Computed values

- gas-phase protolysis Cu(Me-amd) + HI → CuI + HMe-amd, HMe-amd: N,N'-dimethylacetamidine, Me-amd: N,N'-dimethylacetamidinate: collision theory for hard spheres 5 Å across (remark: not checked against measurements; no saddle was found, and the real rate may be far lower; the pair may be trapped as a complex) upper-bound log₁₀[k∞(100 °C)/(cm³ molec⁻¹ s⁻¹)] -9.6, upper-bound log₁₀[k∞(200 °C)/(cm³ molec⁻¹ s⁻¹)] -9.5, upper-bound log₁₀[k∞(300 °C)/(cm³ molec⁻¹ s⁻¹)] -9.5, upper-bound log₁₀[k∞(400 °C)/(cm³ molec⁻¹ s⁻¹)] -9.4
- the gas-phase ion-pair formation e⁻ + TeOF3 → TeOF2⁺ + F⁻ + e⁻: ωB97M-V//ωB97X-D3(BJ) (remark: not checked against measurements) thermochemical threshold at 0 K 9.59 eV
- Pt (Fm-3m), interstitial N, most stable site, N next to 4 Pt, N taken from NH3 with release of H2: r2SCAN+rVV10 on rescaled r2SCAN geometries (remark: the same calculation in r2SCAN missed its lab check on heats of solution; run without spin, though r2SCAN would give the crystal moments) dissolution energy neglecting zero-point vibrations 2.92 eV, impurity solution energy after r2SCAN zero-point correction 2.53 eV
- gas-phase ion-pair formation e⁻ + Fe(dmbd) → Fe⁻ + dmbd⁺ + e⁻, dmbd: 2,3-dimethylbutadiene: r2SCAN-D4//ωB97X-D3(BJ) (remark: not checked against measurements) thermochemical threshold at 0 K 9.24 eV
- theta-TaN (P6̄m2, #187), r2SCAN-optimized geometry: r2SCAN + Boltzmann transport with a constant relaxation time (remark: this method missed its lab check on Hall coefficients for a constant mean free path; its Fermi surface is small, so slight doping could change this greatly) initial slope dρ_H/dB of the ordinary Hall resistivity for B ∥ a at 295 K (negative if electron-like) 446 ×10⁻¹⁰ m³/C, low-field ordinary Hall coefficient RH at 295 K for B ∥ c 354 ×10⁻¹⁰ m³/C, low-field ordinary Hall constant at 295 K, averaged over field directions (positive if hole-like) 415 ×10⁻¹⁰ m³/C
- reaction ZrI2* → ZrI* + I* on Si-terminated ZrSi2(021) (axes c < a < b): harmonic transition-state theory on rev-vdW-DF2 (remark: this method missed its lab check on barriers) log10 of the forward rate constant in s⁻¹ at 200 °C 6.0, log10 of the forward rate constant in s⁻¹ at 300 °C 7.1, log10 of the forward rate constant in s⁻¹ at 400 °C 7.9, base-10 logarithm of the per-site reverse rate constant in s⁻¹ at 300 °C and unit coverages 7.9
- the fourth intermediate in the aqueous cleavage of the Si-O bond of SiF3-OSiH3 (a cluster model of SiO2) by water (helped by F⁻), 3 further explicit waters, etchant at 1 mol/L, associative path; at this point: adduct: B3LYP-D4/C-PCM Si(central)–O(leaving) bond length 1.663 Å
- aqueous cleavage of the Si-O bond of Si(OH)-O at a corner of the cube Si8O12, whose other corners bear H (a cluster model of SiO2) by HF, 1 M etchant, 3 more waters treated explicitly, associative channel: ωB97M-V/SMD//B3LYP-D4 (remark: this method missed its lab check; in ωB97M-V/SMD it lies below a neighboring minimum, so is no barrier from that side) ΔG of TS1 for Si-F bond formation at 25 °C with respect to the separate reactants 18.9 kJ/mol
- CHNH on a ScSi(010) surface terminated by both Sc and Si atoms (indexed with c < a < b): RPBE//rev-vdW-DF2 (remark: the same calculation in rev-vdW-DF2 missed its lab check) E_form (ref. CH₄(g), NH₃(g), H₂(g)) 1.81 eV
- aqueous cleavage of the Sn-O bond of Sn(OH)3-OZn(OH)(H2O)2 (a cluster model of an oxide of In, Ga, Zn or Sn, such as IGZO or ITO) by acid hydrolysis with H3O⁺, 3 more waters included explicitly, 1 mol dm⁻³ etchant, proceeds by hydrolysis: PBE0-D3(BJ)/SMD//B3LYP-D4 (remark: this method missed its lab check; the metal has fewer neighbors than in many solids, so may react far more easily than its film; the metal may hold too few waters; ωB97M-V's barriers on metals are below measured ones; forms with a further bridge, which can be much lower, were left out) effective activation Gibbs energy at 25 °C (maximum rise above the lowest preceding minimum, reactants included) 66.0 kJ/mol, log10 of the Eyring rate constant per bond (s⁻¹) at 25 °C and 1 M etchant 1.2
- amorphous SiO₂ (OH/Si = 1/6, modeled as Si₃₆O₇₅H₆), one CO2 molecule, one amorphous cell, at the diffusion path's bottleneck, nearest atom 0.7 Å from its center in the gas-free matrix, minimum penetrant–matrix distance O–H 1.97 Å: r2SCAN+rVV10 (remark: not checked against measurements; the glass is a bond-switching model; a lower path may be missing) energy barrier for permeation from the gas phase to the highest saddle point on the most favourable path through the glass 0.46 eV, overall diffusion barrier along the optimal minimum-energy path (MEP) through the glass, referenced to the lowest-energy site 0.94 eV, change in the permeation barrier due to zero-point motion 0.03 eV
- wurtzite GaN alloyed with Er at 41.7% of the cation sites, zero stress, one Ga₂₈Er₂₀N₄₈ special quasirandom structure (SQS), single-domain: GGA-PBEsol (remark: the same calculation in r2SCAN+rVV10 missed its lab check) 33 component of the piezoelectric strain tensor d 22.5 pm/V, 31 component of the piezoelectric strain tensor d -9.4 pm/V, 15 component of the piezoelectric strain tensor d -5.2 pm/V, piezoelectric strain coefficient d33,f of a laterally clamped film, along c 10.50 pm/V